Calculated properties

crystal & symmetry & case & method & result \\
\hline
V$_{2}$CSi(11$\bar{2}$0) slab & R$\bar{3}$m & 8.6 Å film & DFT-PBEsol & work function 4.10 eV \\
ordered NiGe$_{0.5}$Si$_{0.5}$(010) slab & P2$_{1}$/m & 5.1 Å film & DFT-PBEsol & work function 4.60 eV \\
ordered Si$_{0.5}$Ge$_{0.5}$(11$\bar{2}$0) slab & P3m1 & 7.9 Å film, hydrogen-capped & DFT-PBE & electron affinity 3.38 eV \\
WP & I41md & neutral P vacancy, 36-atom cell & DFT-PBEsol & mean outward shift of the defect site's first shell of neighbours -0.009 Å; largest shift of a host atom 0.089 Å \\